Calculated properties

formula; space group; case; method; remark; result
potassium telluride K2Te3; Pnma; Bi replacing Te (BiTe) (6-fold site), site fraction 1/24; PET-OMat-S (machine-learned potential); -; substitutional energy 0.40 eV
Zr4C2TeSe; P-6m2; (11-20) surface, 8.7 Å film; r2SCAN; -; "average distance from each atom to its closest neighbor 2.396 Å; distance between the top and bottom atomic planes of the slab 8.317 Å; shortest nearest-neighbor distance 2.206 Å"
Co3Zn intermetallic; P4/mmm; -; PET-OMat-S (machine-learned potential); -; formation energy per atom 0.01 eV/atom
pyrite-type SiN2; -; -; HSE06; -; "computed largest Eg near the Fermi energy 6.910 eV; computed occupied-unoccupied gap 6.910 eV"
Mg6SSe5(010); C2/m; 11.5 Å slab; HSE06; -; electron affinity χ 3.43 eV
SrCa2Ga2 intermetallic; I4/mmm; La replacing Sr (LaSr), site fraction 1/5; PBEsol; -; substitutional energy 0.00 eV
TaFe2Pt intermetallic; I-4m2; (100) slab, 7.4 Å slab; optB88-vdW; doubtful: it includes the strain energy of another functional's geometry; surface formation energy 2.89 J/m2
PdRuF6; R-3; -; optB88-vdW; -; "N(E) within ~0.2 eV of EF 1.035 states/eV per atom; spin polarization P close to the Fermi level 19.45 %; largest local magnetic moment (spin contribution) 1.044 Bohr magnetons"
Ca3Pd4Al4 intermetallic; I-42m; neutral Ca vacancy defect (VCa) (site 2 of 2), 33-atom supercell, referenced to the pure elements; PET-MAD-S 1.6 (machine-learned potential); -; formation energy E_f 2.84 eV
chalcopyrite CuGaS2; -; Ti replacing Ga (TiGa), 10% Ti substitution; r2SCAN; -; "net μ_spin per cell 1 Bohr magnetons; largest local magnetic moment (spin contribution) 0.808 Bohr magnetons"
LaZnPO(100); P4/nmm; 10.0 Å slab; BEEF-vdW; doubtful: it includes the strain energy of another functional's geometry; surface formation energy 0.92 J/m2
rhodium bismuth sulfide RhBiS2; R-3m; Cl replacing S (ClS), site fraction 1/14; r2SCAN; -; N(E) within ~0.4 eV of EF 0.212 states/eV per atom
BaYBi intermetallic; I4/mmm; (100) slab, 9.8 Å slab; r2SCAN; -; surface formation energy 0.66 J/m2
SnSi4Ge4C; Cm; -; mBEEF; doubtful: it includes the strain energy of another functional's geometry; formation energy per atom 0.22 eV/atom
ordered In0.5Ga0.5P0.5Sb0.5; Cm; -; r2SCAN; -; "unit cell dimension a 14.11 Å; lattice parameter b 4.248 Å; c-axis length 7.361 Å; mass density 5.157 g cm⁻³; average distance from each atom to its closest neighbor 2.494 Å; lattice parameter β (conventional cell) 100.1 °"
HfZr4Ag; P4/mmm; neutral C interstitial, 24-atom cell; r2SCAN; -; maximum atomic displacement in the host lattice 0.093 Å
TaCo2Ni intermetallic; R-3m; (0001) slab, 12.3 Å slab; r2SCAN; doubtful: it includes the strain energy of another functional's geometry; surface formation energy 2.70 J/m2
YCuSi; P63/mmc; Zn substituting for Si, 1 in 8; HSE06; -; N(E) within ~0.4 eV of EF 0.323 states/eV per atom
RbKTeF6; P3; neutral Cu interstitial, 27-atom cell; r2SCAN; -; maximum atomic displacement in the host lattice 1.144 Å
La6GeTe3S2; C2/m; -; LDA; -; N(E) within ~0.4 eV of EF 0.428 states/eV per atom
wurtzite InAs; P63mc; Li substituting for In, 1 in 18; HSE06; doubtful: it includes the strain energy of another functional's geometry; substitutional energy 1.67 eV
Ca2Mg3In2 intermetallic; P-1; -; r2SCAN; -; mean atomic volume 27.1 Å³ per atom
NbMnFeAl intermetallic; F-43m; (110) slab, 6.2 Å slab; TASK; -; computed Eg 0.00 eV
ZrHgS2; C2/c; (100) surface, 6.2 Å film; HSE06; -; electron affinity χ 4.30 eV
tantalum tungsten tin sulfide TaW2SnS8; Cm; two-dimensional crystal, number of layers: 2; r2SCAN+D3(BJ); -; "average distance from each atom to its closest neighbor 2.440 Å; thickness excluding van der Waals radii 9.280 Å; mean spacing of neighbouring layers 6.113 Å"
lanthanum palladium aluminum silicide LaPd2Al4Si; P4/nmm; -; r2SCAN; -; "unit cell dimension a 5.980 Å; c-axis length 8.281 Å"
GaAl6P3As4; C2/m; Mg replacing Al (MgAl) (next to 5 As and 1 P), site fraction 1/18; r2SCAN; -; N(E) within ~0.4 eV of EF 0.340 states/eV per atom
silver lanthanum gallium oxide Ag3LaGa2O6; C2/m; -; PBEsol; -; mean atomic volume 13.8 Å³ per atom
CsCl-type DyAl(110); -; 5.0 Å slab; HSEsol; doubtful: the cells may be in different spin or electronic states, so their differences needn't come from the stated change; magnetization M 2.58 μ_B/atom
cesium copper fluoride CsCuF3; I4/mcm; neutral F vacancy defect (VF) (6-fold site), 30-atom supercell, referenced to the pure elements; HSE06; doubtful: it includes the strain energy of another functional's geometry; formation energy E_f 2.62 eV
Ge7Si5; Pm; -; GFN1-xTB (tight binding); -; "computed largest Eg near the Fermi energy 0.284 eV; computed occupied-unoccupied gap 0.284 eV"
Ge2TeS2; Cc; neutral Ge vacancy (4-fold site), 30-atom cell; DD-RSH-CAM; -; "computed largest Eg near the Fermi energy 2.130 eV; computed occupied-unoccupied gap 2.130 eV"